Calculated properties

We ran HSE on an ultrathin sheet of VCrBr5Cl and found that its theoretical bandgap energy is 2.6 eV.